Calculated properties

fully strained AlAs epilayer on GaAs(001), model's 40 As atoms bonded to four Ga in the GaAs in a stack
functional: PBEsol on HSE06 geometries
remark: atoms' shifts narrowly missed their lab check; one small model of the interface
mean initial-state As 3d binding-energy shift (relative to the mean line inside the GaAs): 0.00 eV
lowest initial-state As 3d binding-energy shift (relative to the mean line inside the GaAs): -0.01 eV
highest initial-state As 3d binding-energy shift (relative to the mean line inside the GaAs): 0.01 eV

HfO2 film on the GaAs(110) substrate, model's 36 As atoms bonded to four Ga in the GaAs in a stack
functional: PBEsol on HSE06 geometries
remark: atoms' shifts narrowly missed their lab check; one small model of the interface
mean initial-state As 3d binding-energy shift (relative to the mean line inside the GaAs): 0.01 eV
lowest initial-state As 3d binding-energy shift (relative to the mean line inside the GaAs): -0.15 eV
highest initial-state As 3d binding-energy shift (relative to the mean line inside the GaAs): 0.13 eV

pseudomorphic Al0.25Ga0.75As on GaAs(001), model's 48 As atoms bonded to four Ga in the GaAs in a stack
functional: PBEsol on HSE06 geometries
remark: atoms' shifts narrowly missed their lab check; one small model of the interface; the alloy is an ordered stand-in
mean initial-state As 3d binding-energy shift (relative to the mean line inside the GaAs): 0.00 eV
lowest initial-state As 3d binding-energy shift (relative to the mean line inside the GaAs): 0.00 eV
highest initial-state As 3d binding-energy shift (relative to the mean line inside the GaAs): 0.00 eV